First-principles data

crystal  system  method  remark  result
SiO2/4H-SiC (polar faces)  C atom (bonded to 3 Si at 1.79 to 1.80 Å; 2.0 Å from the defect's centre; 5.9 Å into the 4H-SiC from the interface at the C face (000-1) of 4H-SiC) at a Si vacancy (charge -2; spin moment 2 μB; 3.8 Å into the 4H-SiC from the interface at the C face (000-1) of 4H-SiC) in a stack  PBEsol ΔSCF on HSE06 geometries  atoms' shifts narrowly missed their lab check; one small model of the interface; the mean of any spin-split line  C 1s BE shift vs. the same atom without the defect -2.39 eV
dehydrated a-SiO2 (strained, exposed Si sites, 1.4 free OH nm⁻²)  C atom (bonded to 3 H and N; one of 4 alike) of intact adsorbed Zr(NEtMe)4, surface coverage 0.69 nm⁻²  HSE06 ΔSCF on r²SCAN+rVV10 geometries  not checked against measurements; one small patch, and a learned potential made the glass; the surface is metastable, as it has a lower form; at best metastable, as a reacted form is lower  ΔEB(C 1s) referenced to the mean of 4 C atoms bonded to 3 H and N in gas-phase TEMAZ 0.31 eV
clean (101)-oriented anatase-type TiO2 surface  C atom (bonded to 3 H and C; one of 2 alike) of intact adsorbed AlMe2(OiPr), surface coverage 0.86 nm⁻²  PBEsol ΔSCF on r²SCAN+rVV10 geometries  not checked against measurements  C 1s CLS (zero at C attached to 3 H and C in gas-phase Me2AlOiPr) -0.59 eV
gallium arsenide  Si-for-Ga substitution adjacent to a C-for-As substitution, charge 0, atom: C with 1 Si at 1.90 Å and 3 Ga at 2.10 Å, part of the defect  HSE06 ΔSCF on r²SCAN geometries  such values missed their lab check; one k-point can split like atoms by about 0.3 eV  C 1s core-level shift with respect to C_As in the -1 charge state 0.62 eV
bare (110)-oriented molybdenum surface  C atom (bonded to H, 2 C and Hf, and to Mo of the surface) of intact adsorbed HfCp(NMe2)3, surface coverage 0.89 nm⁻²  PBEsol ΔSCF on r²SCAN+rVV10 geometries  not checked against measurements; partly dissociated, with a bond stretched by over 18%  core-level C 1s binding-energy shift (relative to C bonded to H, 2 C and Hf in gaseous HfCp(NMe2)3, after adding the adsorbate-free surface's work function) -1.11 eV
hydroxylated monoclinic HfO2 (001) facet with 7.6 μ-OH groups per nm²  C atom (in C7H12HfNO; bonded to 3 H and N; one of 2 alike) of the adsorbed product of the step O-Hf(C5H5)(NMe2)2* + H2O → O-Hf(C5H5)(NMe2)(OH)* + HNMe2 (earlier: HfCp(NMe2)3 binds at O-H and loses NMe2 as HNMe2), surface coverage 0.95 nm⁻²  HSE06 ΔSCF on r²SCAN+rVV10 geometries  not checked against measurements; the product may have lower forms  C 1s BE shift with respect to C attached to 3 H and one N in the free CpHf(NMe2)3 molecule -0.33 eV
hydroxylated monoclinic ZrO2(-111), with 4.5 bridging OH per nm²  C atom (bonded to 4 C) of intact adsorbed dicobalt hexacarbonyl tert-butylacetylene, coverage 0.75 per nm²  HSE06 ΔSCF on r²SCAN+rVV10 geometries  not checked against measurements; at best metastable, as a reacted form is lower; less sure, as electrons probably drifted into a level that the hole pulls down  core-level C 1s binding-energy shift (relative to C bonded to 4 C in gaseous CCTBA) -0.61 eV
buckled-dimer Si0.5Ge0.5(100)p(2×2) surface without adsorbates  C atom (in C2H5; bonded to 3 H and C) of reacted ZnEt2 (split into C2H5Zn (on Ge) and C2H5 (on Si)), surface coverage 0.82 nm⁻²  HSE06 ΔSCF on r²SCAN+rVV10 geometries  not checked against measurements; one random arrangement of the alloy; other products may be lower  core-level C 1s binding-energy shift relative to C bonded to 3 H and C in gaseous ZnEt2 -0.99 eV
bare (111)-oriented copper surface  C atom (bonded to H, 2 C and Sc; one of 10 alike) of intact adsorbed ScCp3, surface coverage 1.14 nm⁻²  PBEsol ΔSCF on r²SCAN+rVV10 geometries  not checked against measurements; partly dissociated, with a bond stretched by over 18%; a charge-transfer final state, so the main line may lie higher  core-level C 1s binding-energy shift (relative to C bonded to H, 2 C and Sc in gaseous ScCp3, after adding the adsorbate-free surface's work function) 0.03 eV
Ge(100)-p(2×2) (clean, buckled dimers)  C atom (bonded to H and 2 C, and to Ge of the surface) of intact adsorbed pyrrole, surface coverage 0.78 nm⁻²  HSE06 ΔSCF on r²SCAN+rVV10 geometries  not checked against measurements  core-level C 1s binding-energy shift (relative to C bonded to H and 2 C in gaseous pyrrole) -0.07 eV
hydroxylated w-ZnO(0001) with a bridging OH coverage of 5.6 nm⁻²  C atom (in C6H16NSi; bonded to H, N and 2 C; one of 2 alike) of reacted SiH3(NiPr2) (split into C6H16NSi (on O) and H (on Zn)), surface coverage 0.92 nm⁻²  r²SCAN ΔSCF on r²SCAN+rVV10 geometries  not checked against measurements; the slab has an unscreened polarization field; other products may be lower  core-level C 1s binding-energy shift (relative to C bonded to H, N and 2 C in gaseous SiH3(NiPr2)) -1.92 eV; initial-state part of the C 1s shift (relative to C bonded to H, N and 2 C in gaseous SiH3(NiPr2)) -0.92 eV; final-state (screening) part of the C 1s shift (relative to C bonded to H, N and 2 C in gaseous SiH3(NiPr2)) -1.00 eV
gaseous pyridine  C atom (bonded to H and 2 C; the higher in binding energy of 2 such), isolated molecule  CCSD(T) with a fixed core hole on r²SCAN+rVV10 geometries  -  C 1s chemical shift referenced to the carbon atom bonded to 4 H in the free CH4 molecule 0.22 eV
bare MgO(100) surface  C atom (bonded to N and 3 C; one of 2 alike) of intact adsorbed W(NtBu)2(NMe2)2, surface coverage 0.57 nm⁻²  HSE06 ΔSCF on r²SCAN+rVV10 geometries  not checked against measurements  core-level C 1s binding-energy shift (relative to C bonded to N and 3 C in gaseous W(NtBu)2(NMe2)2) -0.28 eV
bare Ir(111)  C atom (in CH3; bonded to 3 H, and to 2 Ir of the surface; one of 2 alike) of reacted SiMe3(NHSiMe3) (split into C4H13NSi2 (on Ir) and 2 × CH3 (on Ir)), coverage 0.98 per nm²  r²SCAN ΔSCF on r²SCAN+rVV10 geometries  not checked against measurements; other products may be lower  core-level C 1s binding-energy shift (relative to C bonded to 3 H and Si in gaseous SiMe3(NHSiMe3), after adding the adsorbate-free surface's work function) 0.43 eV
clean 4H-SiC (11-20)  C atom (in C2H3O2; bonded to 3 H and C) of reacted acetic acid (split into C2H3O2 (on C and Si) and H (on C)), surface coverage 0.93 nm⁻²  PBEsol ΔSCF on r²SCAN+rVV10 geometries  not checked against measurements; other products may be lower  ΔBE(C 1s) vs. C bonded to 3 H and C in AcOH(g) -1.77 eV
amorphous Ta2O5 with 4.7 OH per nm²  C atom (in C12H29N3Ta; bonded to 2 H, N and C; one of 4 alike) of the adsorbed product of the step O-H* + Ta(NtBu)(NEt2)3 → O-Ta(NtBu)(NEt2)2* + HNEt2, coverage 0.79 per nm²  r²SCAN ΔSCF on r²SCAN+rVV10 geometries  not checked against measurements; one small patch, and a learned potential made the glass; the surface is metastable, as it has a lower form; the product may have lower forms  core-level C 1s binding-energy shift (relative to C bonded to 2 H, N and C in gaseous Ta(NtBu)(NEt2)3, a mean over 6 such atoms) -1.34 eV; initial-state part of the C 1s shift (relative to C bonded to 2 H, N and C in gaseous Ta(NtBu)(NEt2)3, a mean over 6 such atoms) -0.48 eV; final-state (screening) part of the C 1s shift (relative to C bonded to 2 H, N and C in gaseous Ta(NtBu)(NEt2)3, a mean over 6 such atoms) -0.86 eV
bare TiN(100) surface  C atom (in C9H17N2Zr; bonded to H, 2 C and Zr; one of 5 alike) of the adsorbed product of the step ZrCp(NMe2)3 → Zr(C5H5)(NMe2)2* + NMe2*, surface coverage 0.86 nm⁻²  PBEsol ΔSCF on r²SCAN+rVV10 geometries  not checked against measurements; the program warned about the relaxation's electronic state; the product may have lower forms  core-level C 1s binding-energy shift (relative to C bonded to H, 2 C and Zr in gaseous ZrCp(NMe2)3, after adding the adsorbate-free surface's work function) -1.77 eV
bare (111)-oriented palladium surface  C atom (bonded to H and 2 C, and to Pd of the surface; one of 5 alike) of intact adsorbed aniline, surface coverage 0.95 nm⁻²  r²SCAN ΔSCF on r²SCAN+rVV10 geometries  not checked against measurements  core-level C 1s binding-energy shift (relative to C bonded to H and 2 C in gaseous aniline, a mean over 5 such atoms, after adding the adsorbate-free surface's work function) -0.33 eV; initial-state part of the C 1s shift (relative to C bonded to H and 2 C in gaseous aniline, a mean over 5 such atoms, after adding the adsorbate-free surface's work function) 2.49 eV; final-state (screening) part of the C 1s shift (relative to C bonded to H and 2 C in gaseous aniline, a mean over 5 such atoms, after adding the adsorbate-free surface's work function) -2.82 eV
pristine (0001) facet of β-phase Si3N4  C atom (in C6H14NSi; bonded to 2 H and C, and to Si of the surface; C-C 1.54 Å, C-surface Si 1.89 Å) of reacted SiH3(NiPr2) (split into C6H14NSi (on N and Si), H (on Si) and 2 × H (on N)), surface coverage 0.67 nm⁻²  HSE06 ΔSCF on r²SCAN+rVV10 geometries  not checked against measurements; the surface is metastable, as it has a lower form; other products may be lower  ΔBE(C 1s) vs. C bonded to 3 H and C in SiH3(NiPr2)(g) -0.98 eV
hydroxylated (111)-oriented slab of bixbyite In2O3 with 3.4 bridged OH groups per nm²  C atom (in CHO2; bonded to H and 2 O) of reacted HCOOH (split into CHO2 (on In) and H (on O)), surface coverage 0.56 nm⁻²  PBEsol ΔSCF on r²SCAN+rVV10 geometries  not checked against measurements; other products may be lower; less sure, as electrons probably drifted into a level that the hole pulls down  C 1s XPS chemical shift with respect to C bound to H and 2 O in gas-phase HCOOH -2.75 eV
bare α-Al2O3(0001)  C atom (in C11H10Co2O5; bonded to H, C and 2 Co) of the adsorbed product of the step CCTBA → CO* + C11H10Co2O5* (CCTBA dissociates at its Co-C bond), coverage 0.73 per nm²  r²SCAN ΔSCF on r²SCAN+rVV10 geometries  not checked against measurements; the product may have lower forms  core-level C 1s binding-energy shift (relative to C bonded to H, C and 2 Co in gaseous CCTBA) -1.15 eV; initial-state part of the C 1s shift (relative to C bonded to H, C and 2 Co in gaseous CCTBA) -0.37 eV; final-state (screening) part of the C 1s shift (relative to C bonded to H, C and 2 Co in gaseous CCTBA) -0.78 eV
bare, distorted (100) surface of cubic TaN  C atom (bonded to H and 2 C, and to Ta of the surface; C-C 1.38 to 1.46 Å, C-surface Ta 2.74 Å; one of 2 alike) of intact adsorbed CoCp2, surface coverage 0.65 nm⁻²  RPBE ΔSCF on r²SCAN+rVV10 geometries  not checked against measurements; the thin slab distorts; the surface is metastable, as it has a lower form; partly dissociated, with a bond stretched by over 18%; the slab is probably too thin, so it may be 0.4 eV off  work-function-corrected C 1s binding energy shift vs. C with 4 bonded H neighbours in CH4 vapour (Φ of the adsorbate-free surface added) -3.21 eV
bare NiSi(010), in the setting Pnma, whose b is the shortest axis  C atom (bonded to 3 H and C; one of 4 alike) of intact adsorbed Hf(NEtMe)4, coverage 0.44 per nm²  r²SCAN ΔSCF on r²SCAN+rVV10 geometries  not checked against measurements; the thin slab distorts; the surface is metastable, as it has a lower form; a charge-transfer final state, so the main line may lie higher  core-level C 1s binding-energy shift (relative to C bonded to 3 H and C in gaseous Hf(NEtMe)4, after adding the adsorbate-free surface's work function) 0.68 eV; final-state (screening) part of the C 1s shift (relative to C bonded to 3 H and C in gaseous Hf(NEtMe)4, after adding the adsorbate-free surface's work function) -1.05 eV
hydroxylated (111)-oriented slab of bixbyite Y2O3 with 3.1 bridged OH groups per nm²  C atom (in C6H6N; bonded to H and 2 C, and to Y of the surface; one of 2 alike) of the adsorbed product of the step OH* + aniline → NHPh* + H2O, surface coverage 0.52 nm⁻²  r²SCAN ΔSCF on r²SCAN+rVV10 geometries  not checked against measurements; the product may have lower forms  core-level C 1s binding-energy shift (relative to C bonded to H and 2 C in gaseous aniline, C-C 1.39 to 1.40 Å) -1.53 eV; initial-state part of the C 1s shift (relative to C bonded to H and 2 C in gaseous aniline, C-C 1.39 to 1.40 Å) -0.26 eV; final-state (screening) part of the C 1s shift (relative to C bonded to H and 2 C in gaseous aniline, C-C 1.39 to 1.40 Å) -1.27 eV
bare Cu2O(111) surface  C atom (bonded to O and Mo; one of 4 alike) of intact adsorbed Mo(CO)6, surface coverage 0.81 nm⁻²  HSE06 ΔSCF on r²SCAN+rVV10 geometries  not checked against measurements; another termination may be more stable; the surface is metastable, as it has a lower form; partly dissociated, with a bond stretched by over 18%; includes a rearrangement of the slab; a bond of the surface opens; less sure, as electrons probably drifted into a level that the hole pulls down  core-level C 1s binding-energy shift relative to C bonded to O and Mo in gaseous hexacarbonylmolybdenum -1.22 eV
Si(100)-(2×1), with one NH2 and one H on each dimer, and every NH2 on the same side of the row  C atom (in CO2; bonded to 2 O, and to Si of the surface) of reacted CO2 (inserted into a surface Si-Si bond), coverage 0.85 per nm²  HSE06 ΔSCF on r²SCAN+rVV10 geometries  not checked against measurements; other products may be lower; less sure, as electrons probably drifted into a level that the hole pulls down  C 1s chemical shift referenced to the carbon atom bonded to 2 O in the free CO2 molecule -6.06 eV
bare diamond(100), with symmetric dimers (2×1)  C atom (bonded to H, N and C, and to C of the surface) of intact adsorbed pyridine, coverage 0.99 per nm²  PBEsol ΔSCF on r²SCAN+rVV10 geometries  not checked against measurements  CLS of C 1s relative to C bonded to H, N and C in gaseous pyridine (C5H5N) -0.41 eV
hexagonal boron nitride  Mg-for-B substitution adjacent to a C-for-B substitution, at the measured lattice, charge 0, atom: C with 3 N at 1.30 to 1.41 Å, part of the defect  HSE06 ΔSCF on r²SCAN geometries  such values missed their lab check  C 1s core-level shift with respect to C_N in the -1 charge state 8.87 eV